Simulation summary

formula, case, functional, remark, result
interstitial Sc in fluorinated silica glass (SiOF) containing 7% F, "charge state q = +1, arithmetic mean over cells", r²SCAN+rVV10 on r²SCAN geometries, not checked against measurements; the glass is a bond-switching model; a lower path may be missing; an electronic state is unsure, "migration energy barrier to a distance of 10 Å, referenced to the lowest site 2.69 eV"
sapphire (Al₂O₃), "(F_O + Ge_Al) complex, charge -1, spin 1/2, about C1 symmetry, nucleus: O with 3 Al at 1.77 to 1.87 Å, 2.72 Å from the atom with the most spin", DD-PBE0 on HSE06 geometries, this charge is never the stable one, "isotropic ¹⁷O hyperfine constant A_iso -41.5 MHz; axial component of the ¹⁷O hyperfine tensor, (A∥ − A_iso)/2 -5.15 MHz; CQ(¹⁷O) 3.50 MHz; integrated spin magnetization in the atom's Voronoi volume 0.046 electrons"
"Si(100)-(2×1), with one F on each dimer atom", "etch step CF3(g) → CF3 (on the site's neighbour Si), with none of the surface's bonds parted (the first reaction of CF3• near the Si-Si back bond of (*Si)2(*SiF)SiF), 1.18 nm² cell", transition-state theory on r²SCAN+rVV10, this method missed its lab check on barriers; another bond may react more easily; semilocal DFT tends to lower or remove radicals' barriers, "log10 reaction rate (s⁻¹ per free site, from gas, 1 Torr, 25 °C) -0.4; log10 reaction rate (s⁻¹ per free site, from gas, 1 Torr, 250 °C) 0.3; log10 reaction rate (s⁻¹ per free site, from gas, 1 Torr, 600 °C) 0.9; base-10 logarithm of the first-order rate constant in s⁻¹ for reaction of the adsorbed reactant at 25 °C 6.0; base-10 logarithm of the first-order rate constant in s⁻¹ for reaction of the adsorbed reactant at 250 °C 8.4; base-10 logarithm of the first-order rate constant in s⁻¹ for reaction of the adsorbed reactant at 600 °C 9.6"
Sc at the [1̄11] Σ13 (431) symmetric tilt grain boundary in bcc Mo, "solute swapped for a Mo atom 1.7 Å from the plane of the boundary, one per 1.01 nm² of boundary area", r²SCAN, this method missed its lab check, segregation energy relative to a substitutional site in bulk Mo (negative = favorable segregation) 0.01 eV
amorphous In-Zn-O with In:Zn = 1:2, "O atom (bonded to 4 Zn at 1.92 to 2.07 Å), defect-free, melt-quenched sample 5", r²SCAN with semicore states, such values missed their lab check; a learned potential made the glass, ¹⁷O quadrupole coupling C_Q (eQV_zz/h) -1.48 MHz
hydroxylated rutile SnO₂(110) with 4.7 terminal OH and 4.7 μ-OH per nm², "reaction O-H* + ZnEt2 → O-ZnEt* + C2H6 (first ligand exchange), 1.29 nm² simulation cell", r²SCAN+rVV10, this method missed its lab check on barriers; sensitive to the slab's thickness; the path was followed in a higher electronic state, backward barrier from the adsorbed products 1.44 eV
pristine Ru(0001) slab, "band of the rock of CH3 bonded to C (mixed with the C-C stretch of CH3 bonded to C; the 3rd highest in wavenumber of 5 such; 4 modes per cell) at the reacting site after the step SiH3(NiPr2) → SiH3* + NiPr2*, slab model with a cell area of 1.0 nm²", r²SCAN+rVV10, the product may have lower forms, portion of the band attributable to the stated motion 65 %
pristine tantalum (110) substrate, "C atom (in CO; bonded to O, and to 4 Ta of the surface) of the adsorbed product of the step Mo(CO)6 → Mo(CO)5* + CO*, surface coverage 0.81 nm⁻²", r²SCAN ΔSCF on r²SCAN+rVV10 geometries, not checked against measurements; the product may have lower forms, "C 1s core-level shift (work function of the adsorbate-free surface added) with respect to C bound to O and Mo in gaseous molybdenum hexacarbonyl -4.45 eV; initial-state part of the C 1s shift (relative to C bonded to O and Mo in gaseous hexacarbonylmolybdenum, after adding the adsorbate-free surface's work function) -0.94 eV; final-state (screening) part of the C 1s shift (relative to C bonded to O and Mo in gaseous hexacarbonylmolybdenum, after adding the adsorbate-free surface's work function) -3.51 eV"